| crystal | case | theory | remark | S(attacked)–S(leaving) distance [Å] | S(attacked)–Br(molecule) distance [Å] | Br(molecule)–H(transferred) distance [Å] | S(leaving)–H(transferred) distance [Å] |
|---|---|---|---|---|---|---|---|
| a-GeS₂ | reaction S-S + HBr → S-Br + H-S of one molecule with one S-S bond, at one 2.05 Å bond picked for a low transition state, with the attacked S bonded to 1 S and 1 Ge, and the leaving S to 1 S and 1 Ge at an angle of 101° to the bond, with the molecule beside it, before it reacts | r2SCAN+rVV10 | a learned potential made the glass | 2.04 | 3.45 | 1.47 | 6.21 |